substitutional W on an Zn site with added H near the amorphous HfO<sub>2</sub>/amorphous InGaZn<sub>4</sub>O<sub>7</sub> interface, distance from interface 1 into the amorphous InGaZn<sub>4</sub>O<sub>7</sub>: 2.7 Å by HSE (remark: one site in one model; includes a wider rearrangement of the stack; an unsure charge correction; its depth differs with its charge; not checked against measurements) → E<sub>b</sub> (positive if bound) vs. interstitial H 5.8 Å into amorphous InGaZn<sub>4</sub>O<sub>7</sub>, E<sub>F</sub> at the valence band maximum of amorphous InGaZn<sub>4</sub>O<sub>7</sub> -0.06 eV, binding energy (positive if bound) relative to interstitial H 5.8 Å into the amorphous InGaZn<sub>4</sub>O<sub>7</sub>, Fermi level at mid-gap of amorphous InGaZn<sub>4</sub>O<sub>7</sub> -0.06 eV, E<sub>bind</sub> (> 0 if bound) relative to interstitial H 5.8 Å into amorphous InGaZn<sub>4</sub>O<sub>7</sub>, E<sub>F</sub> at CBM (a-InGaZn<sub>4</sub>O<sub>7</sub>) -0.02 eV